When a free-standing (-111) slab of monoclinic (P21/c) HfO2 with 6 cation layers (2 substitutional Dy (Hf site, central layers) and 1 V_O per 44 Å² supercell, clean slab) is calculated with r²SCAN+rVV10 (remark: not checked against measurements), the average effective coordination number of Dy is 6.4, the average bond length around dysprosium is 2.260 Å, the mean Bader charge qB of dysprosium is 2.10 e, the smallest dysprosium–dysprosium spacing is 3.54 Å, the shortest Dy–vacancy distance d(Dy–V_O) is 1.95 Å and the mean change of the bond vectors well away from the dopants is 0.06 Å.